Simulation summary

According to DFT (PBEsol), Lu(Ti) (11-fold site) in Ti2Sn [No. 194] (dopant: Lu, 8.33%) (remark: doubtful: the average over energy may be far from the value at the Fermi level itself, and can even change the other way) has a density of states within about 0.4 eV of the Fermi energy of 0.992 states/eV per atom.
At the vdW-DF-cx level, Zr3Fe2Rh [P4/mmm] (remark: doubtful: it includes the strain energy of another functional's geometry) shows an E_form of -0.42 eV/atom.
According to DFT (r2SCAN), Si(Ge) in BaMg2Zn2Ge2 [No. 166] (1/8 substitution) has a unit-cell parameter a of 4.471 Å, a cell length c of 26.31 Å, a ⟨d_NN⟩ (dopant site, 7-fold coordination) of 2.790 Å and a relative change in mean atomic volume of -0.466 %.
According to DFT (PBEsol), BaZnP (010) [No. 12] (12.5 Å thick) has a CBM depth below vacuum of 2.75 eV.